Relaxed structures from a DFT study of interstitial H near the interface of Al2SiO5 on GaN(0001)

They can include metastable forms and reference structures, such as a clean host or a free molecule. Learned potentials proposed many of the starting structures, and made any amorphous part.

A periodic cell (Al60Ga150H9N150O152Si30, net moment 1 μB), relaxed in HSE06:
551
Lattice="11.037 11.47 0 -11.92 11.47 0 0.5053 -0.5656 23.5528" pbc="T T T"
N -4.24 8.607 0.047
N -8.331 12.4 0.039
N 3.149 12.396 0.034
N 0.472 1.666 0.062
N 2.702 3.966 0.099
N -3.399 5.554 0.074
N -1.192 7.85 0.071
N 7.244 8.604 0.06
N -10.481 10.138 0.052
N 0.999 10.139 0.054
N -2.096 10.877 0.081
N 9.385 10.873 0.083
N 0.03 13.137 0.067
N 2.265 15.431 0.094
N -3.838 17.025 0.087
N -1.631 19.319 0.076
Ga 3.644 7.537 0.544
Ga -3.459 12.202 0.494
Ga 8.024 12.199 0.494
Ga -6.534 12.97 0.501
Ga 4.946 12.963 0.497
Ga 7.142 15.205 0.545
Ga 3.197 19.009 0.544
Ga -0.788 3.003 0.648
Ga 1.427 5.301 0.639
Ga -1.602 6.012 0.619
Ga -4.777 6.829 0.628
Ga -5.625 9.838 0.565
Ga 5.855 9.831 0.571
Ga -8.66 10.563 0.603
Ga 2.822 10.556 0.601
Ga -4.343 15.205 0.552
Ga -7.405 15.987 0.589
Ga 4.072 15.988 0.59
Ga 0.987 16.769 0.64
Ga -2.042 17.479 0.626
Ga -5.221 18.294 0.637
Ga 0.589 8.334 0.663
Ga -2.541 9.086 0.723
Ga -11.808 11.384 0.722
Ga -0.33 11.383 0.722
Ga -9.675 13.666 0.696
Ga 1.804 13.661 0.696
Ga -1.232 14.474 0.654
Ga 0.15 19.804 0.668
Ga -2.978 20.554 0.734
N -3.879 3.741 2.51
N -7.862 7.564 2.537
N 3.618 7.563 2.539
N -5.631 9.885 2.529
N 5.849 9.881 2.535
N -3.45 12.163 2.478
N 8.03 12.16 2.477
N -6.524 12.919 2.482
N 4.957 12.917 2.476
N -4.321 15.212 2.521
N -0.789 2.98 2.592
N 1.429 5.297 2.587
N -1.653 6.041 2.572
N -4.755 6.812 2.581
N 0.564 8.334 2.593
N -2.532 9.104 2.638
N -8.721 10.621 2.562
N 2.76 10.618 2.561
N -11.824 11.38 2.638
N -0.345 11.381 2.638
N -9.628 13.664 2.619
N 1.852 13.663 2.618
N -1.231 14.451 2.598
N -7.408 15.97 2.559
N 4.071 15.969 2.555
N 0.988 16.765 2.588
N -2.093 17.511 2.58
N -5.197 18.281 2.592
N 0.121 19.805 2.599
N -2.972 20.571 2.647
Ga -2.567 2.468 3.172
Ga 2.752 3.999 3.2
Ga -0.335 4.768 3.213
Ga -3.432 5.527 3.179
Ga -6.532 6.291 3.171
Ga 4.945 6.289 3.181
Ga 1.886 7.064 3.236
Ga -1.204 7.82 3.231
Ga -4.323 8.597 3.202
Ga 7.157 8.594 3.213
Ga -7.398 9.343 3.179
Ga 4.081 9.339 3.183
Ga -10.474 10.118 3.242
Ga 1.005 10.117 3.239
Ga -2.13 10.902 3.223
Ga 9.351 10.9 3.228
Ga -5.205 11.661 3.169
Ga 6.275 11.658 3.169
Ga -8.275 12.399 3.202
Ga 3.204 12.395 3.198
Ga -3.011 13.94 3.178
Ga -6.087 14.701 3.169
Ga 5.394 14.698 3.161
Ga 2.31 15.467 3.198
Ga -0.777 16.238 3.22
Ga -3.875 16.996 3.19
Ga 1.444 18.534 3.238
Ga -1.645 19.288 3.24
Ga 0.529 1.702 3.253
Ga 0.087 13.172 3.253
N -2.557 2.462 5.125
N -3.434 5.525 5.134
N -6.535 6.291 5.127
N 4.943 6.29 5.14
N 4.069 9.348 5.147
N -7.41 9.353 5.142
N -5.203 11.656 5.13
N 6.277 11.651 5.13
N -3 13.936 5.134
N -6.09 14.702 5.129
N 5.39 14.699 5.117
N -3.875 16.995 5.147
N 0.538 1.695 5.196
N 2.742 3.989 5.155
N -0.336 4.759 5.155
N 1.868 7.063 5.178
N -1.211 7.832 5.174
N -4.326 8.597 5.151
N 7.154 8.594 5.164
N -10.492 10.122 5.188
N 0.987 10.123 5.184
N -2.117 10.896 5.167
N 9.363 10.891 5.173
N -8.291 12.404 5.16
N 3.188 12.4 5.155
N 0.094 13.167 5.196
N 2.299 15.458 5.154
N -0.779 16.23 5.164
N 1.425 18.533 5.181
N -1.654 19.3 5.185
Ga 0.093 -0.088 5.832
Ga 2.309 2.213 5.817
Ga -0.794 2.977 5.782
Ga -3.883 3.736 5.757
Ga 4.505 4.51 5.781
Ga 1.431 5.272 5.793
Ga -1.662 6.038 5.767
Ga -4.773 6.803 5.756
Ga 6.703 6.8 5.774
Ga -7.837 7.57 5.793
Ga 3.638 7.566 5.806
Ga 0.557 8.341 5.824
Ga -2.557 9.104 5.784
Ga 8.922 9.1 5.799
Ga -5.652 9.871 5.785
Ga 5.825 9.865 5.792
Ga -8.725 10.622 5.822
Ga 2.754 10.617 5.821
Ga -0.349 11.38 5.827
Ga -3.442 12.162 5.794
Ga 8.038 12.16 5.793
Ga -6.53 12.927 5.783
Ga 4.949 12.923 5.775
Ga 1.868 13.678 5.809
Ga -1.237 14.447 5.788
Ga -4.327 15.208 5.771
Ga 4.067 15.98 5.765
Ga 0.988 16.742 5.794
Ga -2.106 17.507 5.781
Ga 0.112 19.814 5.829
N -0.79 2.974 7.726
N -3.885 3.731 7.707
N 4.49 4.511 7.735
N 1.429 5.274 7.734
N -1.652 6.04 7.705
N -4.783 6.802 7.703
N 6.694 6.797 7.725
N -7.841 7.566 7.737
N -2.557 9.102 7.732
N -5.661 9.874 7.738
N 5.815 9.866 7.746
N -3.434 12.161 7.743
N 8.046 12.156 7.741
N -6.545 12.933 7.731
N 4.933 12.928 7.721
N -1.232 14.446 7.738
N -4.329 15.204 7.724
N 4.054 15.981 7.716
N 0.987 16.745 7.741
N -2.098 17.508 7.724
N 0.082 -0.096 7.795
N 2.298 2.209 7.786
N 3.63 7.559 7.752
N 0.566 8.357 7.772
N 8.922 9.094 7.752
N -8.738 10.618 7.786
N 2.742 10.613 7.786
N -0.359 11.374 7.79
N 1.858 13.672 7.778
N 0.12 19.829 7.781
Ga -0.33 4.756 8.345
Ga -3.435 5.536 8.282
Ga -1.211 7.832 8.338
Ga -4.33 8.585 8.345
Ga 6.266 11.663 8.342
Ga 5.373 14.715 8.347
Ga -3.879 17.004 8.312
Ga 0.515 1.699 8.395
Ga -2.547 2.474 8.364
Ga 2.735 4.012 8.412
Ga -6.54 6.282 8.385
Ga 4.932 6.281 8.409
Ga 1.872 7.048 8.406
Ga 7.145 8.58 8.364
Ga -7.415 9.33 8.423
Ga 4.058 9.321 8.434
Ga -2.137 10.871 8.416
Ga 9.343 10.869 8.423
Ga -5.213 11.667 8.35
Ga -8.288 12.397 8.413
Ga 3.193 12.389 8.406
Ga 0.074 13.165 8.389
Ga -2.994 13.945 8.376
Ga -6.11 14.72 8.367
Ga 2.304 15.473 8.382
Ga -0.776 16.229 8.355
Ga 1.442 18.528 8.384
Ga -1.652 19.294 8.364
Ga -10.495 10.139 8.473
Ga 0.983 10.134 8.469
N -3.418 5.551 10.201
N -3.859 17.016 10.238
N -2.54 2.491 10.322
N -0.325 4.747 10.28
N 1.859 7.035 10.338
N -1.185 7.831 10.264
N -4.343 8.573 10.281
N 7.131 8.568 10.304
N -5.22 11.695 10.278
N 6.258 11.691 10.266
N -2.983 13.962 10.338
N -6.121 14.738 10.314
N 5.361 14.73 10.293
N -0.763 16.223 10.305
N 4.49 17.726 10.343
N 1.448 18.522 10.317
N -1.618 19.28 10.301
N 0.492 1.694 10.354
N 2.71 4.016 10.383
N 4.923 6.259 10.369
N -7.416 9.298 10.375
N 4.054 9.285 10.39
N -2.178 10.866 10.392
N 9.301 10.859 10.402
N -8.291 12.389 10.382
N 3.189 12.382 10.378
N 0.053 13.162 10.354
N 2.289 15.471 10.35
N -10.509 10.169 10.489
N 0.968 10.17 10.48
Ga -3.889 3.8 10.814
Ga -1.645 6.051 10.793
Ga -2.1 17.508 10.849
Ga 2.273 2.209 10.893
Ga -4.765 6.782 10.858
Ga 6.703 6.777 10.891
Ga 0.557 8.321 10.949
Ga -5.641 9.879 10.895
Ga 5.828 9.879 10.9
Ga 7.989 12.189 10.947
Ga -6.528 12.94 10.942
Ga 4.954 12.935 10.928
Ga 1.836 13.671 10.878
Ga -4.337 15.263 10.858
Ga 0.983 16.767 10.947
Ga 0.136 19.79 10.942
Ga -0.788 3.016 10.983
Ga 4.474 4.508 11.048
Ga 1.375 5.29 11.04
Ga -2.575 9.021 10.981
Ga 8.901 9.019 10.997
Ga -0.442 11.404 11.04
Ga 11.036 11.413 11.046
Ga -3.488 12.184 10.962
Ga -1.229 14.474 10.972
Ga 4.05 15.974 11.021
Ga -7.844 7.518 11.099
Ga 3.597 7.502 11.124
Ga -8.67 10.595 11.109
Ga 2.8 10.585 11.109
H -2.449 8.693 12.473
H -2.904 20.12 12.481
O -1.686 5.77 12.607
O -4.632 6.435 12.649
O -5.465 10.276 12.619
O 5.987 10.351 12.613
O -3.945 3.859 12.665
O 1.78 13.552 12.742
O -4.353 15.293 12.707
O -2.135 17.138 12.694
O -5.077 17.887 12.681
O 2.225 2.093 12.753
O 0.905 8.198 12.755
O -3.581 12.532 12.837
O 7.889 12.57 12.818
O -6.466 13.286 12.804
O 5.009 13.295 12.795
O 0.735 16.921 12.849
O 0.527 19.639 12.757
O -0.4 0.379 12.897
O -0.403 3.149 12.864
O 4.155 4.155 12.921
O 1.047 5.416 12.93
O 3.474 7.012 12.886
O 3.278 10.45 12.881
O -8.181 10.453 12.876
O -0.841 11.84 12.898
O -0.821 14.625 12.88
O 3.703 15.626 12.891
O 3.122 18.532 12.877
Al -3.25 5.454 13.407
Al -4.809 13.722 13.42
Al 6.667 13.759 13.378
Al 0.597 1.8 13.51
Al 0.162 13.242 13.513
Al -0.786 16.301 13.477
Al -3.734 16.903 13.5
Al -0.551 4.795 13.637
Al -8.06 13.717 13.607
Al 3.409 13.698 13.588
Al 2.074 6.583 13.817
Al 1.694 18.138 13.763
Al -2.419 11.621 13.883
Al 9.058 11.673 13.867
O -3.337 10.059 14.034
O 8.139 10.107 13.989
Si -5.019 10.041 14.108
Si 6.459 10.095 14.09
Si 0.536 8.802 14.202
Si 0.111 20.288 14.181
Al -5.118 7.01 14.265
Al 6.364 7.057 14.288
Si 4.278 4.769 14.447
O -10.14 10.196 14.435
Si -8.609 10.804 14.371
Si 2.856 10.79 14.378
Si 3.822 16.231 14.414
O -2.297 4.431 14.537
O -0.998 8.896 14.508
O 1.331 10.186 14.464
O -1.425 20.357 14.458
O -3.344 6.957 14.621
O 5.955 8.668 14.629
O -8.473 12.369 14.643
O 3.005 12.361 14.646
O -3.787 18.521 14.613
O -5.5 8.61 14.656
O 5.555 5.618 14.833
Al 8.836 8.652 14.837
O 5.124 17.033 14.821
Al -2.647 8.583 14.867
O -3.173 15.965 14.878
O 2.954 5.499 15.115
O 1.135 7.526 15.093
O -4.782 13.851 15.094
O 6.694 13.984 15.057
O -7.805 14.724 15.138
O 3.633 14.721 15.111
O 2.514 16.99 15.083
O 0.707 19.004 15.074
O 0.757 1.71 15.188
O -5.444 11.162 15.156
O 6.051 11.211 15.163
O 0.344 13.189 15.189
O -0.722 16.71 15.253
O -0.271 5.235 15.427
O 9.23 12.232 15.448
O -2.181 12.191 15.462
O -7.921 10.284 15.828
O 3.564 10.281 15.838
Si -2.15 16.228 16.018
Si -1.889 4.77 16.083
O -2.88 9.162 16.443
O 8.627 9.261 16.404
Al -0.343 18.226 16.431
Al 0.087 6.714 16.485
Si 6.223 13.81 16.524
Al 1.092 0.823 16.567
Al 5.172 11.04 16.638
Al -6.309 11.106 16.642
Al 0.615 12.261 16.556
Si -5.237 13.904 16.584
Al 3.126 13.885 16.709
O -1.381 3.304 16.802
O -6.604 12.993 16.84
O 4.85 12.992 16.813
Al -8.3 13.895 16.756
O -1.805 14.832 16.823
O 1.836 3.485 16.935
H -4.081 4.43 16.876
O -10.688 10.576 16.867
O 0.787 10.562 16.893
O 1.367 14.978 16.941
Al 2.352 16.535 16.938
O -2.202 17.584 16.947
Al 2.801 5.053 16.968
O -1.757 6.212 16.972
Al -2.427 12.812 16.999
Al 9.094 12.93 16.967
O -5.3 15.354 17.23
O 6.119 15.358 17.163
O -9.209 12.447 17.297
O 2.241 12.449 17.293
O 1.501 6.178 17.45
Al -8.811 10.637 17.379
Al 2.667 10.642 17.392
O 1.032 17.652 17.407
O -0.743 19.625 17.4
O -0.261 8.139 17.468
O -4.131 13.077 17.539
O 7.341 13.108 17.506
Al 0.248 3.268 17.58
Al -0.193 14.699 17.646
O 3.919 6.629 17.708
O 3.588 15.355 17.712
O 3.455 18.073 17.686
O 4.028 3.902 17.759
O -4.761 6.71 17.756
O 6.732 6.774 17.754
Si -3.335 9.688 17.841
Si 8.165 9.72 17.824
O -4.936 10.145 17.767
O 6.541 10.136 17.759
O -0.149 1.389 17.851
O -0.612 12.852 17.857
Si 0.431 9.423 18.011
Si -0.034 20.902 17.966
Al -3.017 6.743 18.23
O -9.441 9.054 18.19
O 2.066 9.072 18.226
O -7.258 10.798 18.203
O 4.228 10.811 18.206
O -2.535 11.171 18.223
O 8.918 11.202 18.244
Al -3.465 18.21 18.227
Al 1.973 18.794 18.444
Si -6.157 6.892 18.525
Si 5.341 6.903 18.539
Al 2.431 7.327 18.463
Al -6.343 15.561 18.602
Al 5.063 15.554 18.646
O 8.466 8.453 18.8
O -3.067 8.442 18.852
O -0.16 4.106 19.046
O -0.584 15.558 19.1
Al -6.031 10.058 19.21
Al 5.454 10.064 19.219
O -0.201 10.223 19.227
Al -1.161 11.626 19.247
Al 10.32 11.644 19.222
O -0.66 21.688 19.192
O -2.642 5.289 19.261
O -6.495 8.301 19.253
O 4.997 8.31 19.289
O -3.051 16.783 19.263
O -2.297 2.53 19.43
Al -4.371 13.206 19.399
Al 7.118 13.191 19.391
O -2.741 14.015 19.457
Si -1.678 4.077 19.611
O 5.396 5.59 19.566
O 5.776 14.286 19.586
Si -2.12 15.555 19.637
O 4.902 17.054 19.564
O -5.709 14.297 19.652
O -4.82 11.558 19.982
O 6.662 11.553 19.983
O 1.642 18.421 20.047
O 2.082 6.972 20.071
O -0.776 0.907 20.89
O -1.221 12.379 20.898
O -6.123 10.014 21.072
O 5.352 10.027 21.083
O -1.298 3.803 21.24
O 1.433 2.575 21.328
O 2.334 4.733 21.331
O -2.081 7.307 21.311
O -10.166 11.098 21.317
O 1.319 11.101 21.326
O -4.241 13.461 21.348
O 7.235 13.48 21.328
O 0.995 14.04 21.326
O -1.749 15.288 21.267
O 1.894 16.198 21.329
O -2.518 18.768 21.317
O -5.13 7.495 21.358
O 6.361 7.495 21.368
O -8.552 9.035 21.377
O 2.937 9.044 21.388
O 8.038 9.838 21.354
O -3.44 9.85 21.356
O -7.298 14.102 21.425
O 4.187 14.114 21.39
Al -2.018 2.151 21.516
Al -5.821 5.882 21.537
Al 5.674 5.876 21.52
O 0.296 6.029 21.485
Si 2.426 6.362 21.511
O 4.06 6.682 21.52
Al 4.617 8.438 21.543
O 0.242 8.651 21.469
Si -4.723 10.797 21.481
Si 6.76 10.788 21.485
Al -2.467 13.626 21.526
Si -5.666 14.414 21.519
Si 5.814 14.415 21.541
O -5.212 15.956 21.516
O 6.245 15.958 21.488
O -0.12 17.508 21.495
Si 1.965 17.831 21.505
O 3.604 18.157 21.521
O -0.204 20.121 21.465
Al 0.484 4.239 21.611
Al -6.872 8.441 21.555
Al 0.043 15.705 21.611
Al -3.547 8.134 21.696
Al 7.939 8.127 21.717
Al 0.841 0.995 21.756
Al 3.063 3.213 21.806
Si -9.955 9.594 21.831
Si 1.528 9.593 21.834
Al 0.399 12.463 21.763
Al 2.623 14.679 21.805
Si -0.596 7.318 21.868
Si -1.034 18.789 21.876
H -2.931 5.009 22.608
H -1.586 10.232 22.617
H 9.896 10.225 22.619
H -7.879 11.836 22.574
H 3.597 11.819 22.569
H -3.377 16.475 22.622
N -4.742 11.131 23.253
N 6.744 11.132 23.252
N -2.005 1.937 23.418
N 2.321 6.527 23.382
N -2.446 13.41 23.427
N -5.597 14.164 23.424
N 5.879 14.163 23.416
N 1.877 17.995 23.385
N 0.216 4.175 23.531
N -6.001 5.718 23.541
N 5.48 5.717 23.543
N -6.847 8.745 23.508
N 4.638 8.742 23.507
N -0.222 15.644 23.534
